Within DFT-r2SCAN, orthorhombic SrFeOSe (space group Pnma, orthorhombic) is found to have a hole effective mass along b of 5.1 mₑ and a c-axis hole mass mh,c of 24 mₑ. triclinic C24H21F2NO3 (space group P1, triclinic) was studied in r²SCAN+rVV10, where its hole mass 2° off the a-axis equals 24 mₑ and its mh* (15° from c) equals 46 mₑ.